First-principles data

Task: estimate the r²SCAN result for Be$_2$GeON$_2$ [P2$_1$].
Answer: ρ$_{calc}$ 4.37 g cm⁻³, energy relative to competing phases 67 meV/atom and cohesive energy 5.42 eV/atom

Q: What does r2SCAN+U give for V$_2$Fe$_3$O$_8$ [P-1]?
A: The ρ$_{calc}$ is 4.87 g cm⁻³ and the energy relative to competing phases is 28 meV/atom.

Task: estimate the r²SCAN result for GaPtSi$_2$ [Cmcm].
Answer: ρ$_{calc}$ 7.52 g cm⁻³, energy relative to competing phases 32 meV/atom, cohesive energy 4.86 eV/atom and DOS(E$_F$) 0.26 per eV per atom

Q: What does r²SCAN give for Nb$_3$Ca$_5$O$_{12}$ [P-1]?
A: The ρ$_{calc}$ is 4.42 g cm⁻³, the energy relative to competing phases is 39 meV/atom and the cohesive energy is 6.36 eV/atom.

Q: What does r2SCAN+rVV10 give for In$_3$Te$_4$Br [Cc]?
A: The ρ$_{calc}$ is 5.34 g cm⁻³, the energy relative to competing phases is 11 meV/atom and the cohesive energy is 2.94 eV/atom.

Q: What does r²SCAN give for In3O4 [Fd-3m]?
A: The ρ$_{calc}$ is 6.82 g cm⁻³, the energy relative to competing phases is 117 meV/atom, the cohesive energy is 4.30 eV/atom and the DOS(E$_F$) is 0.19 per eV per atom.

Q: What does r²SCAN give for AlF$_3$ (aluminum fluoride) [P4$_2$/m]?
A: The ρ$_{calc}$ is 3.15 g cm⁻³, the energy relative to competing phases is 233 meV/atom and the cohesive energy is 5.19 eV/atom.
Experiment gives AlF3 (R-3c) a density of 3.197 g/cm³ (293 K) and a cohesive energy of 2067.5 kJ/mol (298 K, standard enthalpy of atomisation).

Q: What does r²SCAN give for Co$_5$Y$_3$Ca$_2$C$_5$ [Pmmm]?
A: The ρ$_{calc}$ is 4.98 g cm⁻³, the cohesive energy is 5.40 eV/atom and the DOS(E$_F$) is 0.49 per eV per atom.

Q: What does r2SCAN+rVV10 give for Ti$_2$SeS$_2$ [P2$_1$/m]?
A: The ρ$_{calc}$ is 4.33 g cm⁻³, the energy relative to competing phases is 17 meV/atom, the cohesive energy is 5.29 eV/atom and the DOS(E$_F$) is 0.21 per eV per atom.

Q: What does r2SCAN+rVV10 give for Mg$_3$YAsP$_2$ [Pnma]?
A: The ρ$_{calc}$ is 3.14 g cm⁻³, the energy relative to competing phases is 79 meV/atom and the cohesive energy is 3.88 eV/atom.

Task: estimate the r²SCAN result for Ge$_2$TcO$_6$ [P-31m].
Answer: ρ$_{calc}$ 6.38 g cm⁻³, energy relative to competing phases 55 meV/atom and cohesive energy 5.16 eV/atom

Q: What does r2SCAN+rVV10 give for GeV$_2$O$_7$ [C2/c]?
A: The ρ$_{calc}$ is 4.88 g cm⁻³, the energy relative to competing phases is 22 meV/atom and the cohesive energy is 5.69 eV/atom.